Calculated properties

formula & space group & system & method & ΔV/V$_{0}$ [%] \\
\hline
ZnS$_{2}$C$_{2}$Se$_{6}$F$_{6}$ & R$\bar{3}$, No. 148 & P = 8 GPa & r2SCAN+D3(BJ) & -20.82 \\
SnPt$_{4}$S$_{7}$Se$_{3}$ & P3m1, No. 156 & P = 6 GPa & r2SCAN+D3(BJ) & -11.10 \\
PdRu$_{6}$Sn$_{4}$ intermetallic & P3m1, No. 156 & P = 3 GPa & DFT (PBEsol) & -1.475 \\
InGa$_{5}$P$_{2}$Sb$_{4}$ & P3m1, No. 156 & P = 3 GPa & DFT (r2SCAN) & -4.616 \\
nickel cobalt germanide (NiCo$_{5}$Ge$_{3}$) & P6$_{3}$/mcm, No. 193 & P = 2 GPa & DFT (PBEsol) & -0.882 \\
HgB$_{2}$C$_{8}$N$_{8}$ & P$\bar{3}$m1, No. 164 & P = 1 GPa & HSE06+D3 & -4.884 \\
Cu7S5SeTe & R3m & at 12 GPa & DFT (r2SCAN) & -11.01 \\
ScFe2Ga4 & I4/mmm & at 6 GPa & DFT (PBEsol) & -4.173 \\
chalcopyrite CuBSe2 & I-42d & at 12 GPa & hybrid DFT (HSE06) & -9.593 \\
LaAlSiO & P6$_{3}$mc, No. 186 & P = 2.5 GPa & hybrid DFT (HSE06) & -2.487 \\
Cs3O4F & I4/mmm & at 2 GPa & DFT (r2SCAN) & -7.480 \\
Ta$_{8}$Ru$_{3}$Zn intermetallic & P4/mmm, No. 123 & P = 4 GPa & DFT (r2SCAN) & -1.672 \\
MnFeNi$_{6}$ intermetallic & P4/mmm, No. 123 & P = 2 GPa & DFT (PBEsol) & -0.929 \\
ordered Si$_{0.2}$Ge$_{0.8}$ & R$\bar{3}$m, No. 166 & P = 3 GPa & hybrid DFT (HSE06) & -3.561 \\
ZrMoCN & R3m, No. 160 & P = 12 GPa & DFT (r2SCAN) & -3.822 \\
SmSF & P4/nmm, No. 129 & P = 16 GPa & DFT (PBEsol) & -11.97 \\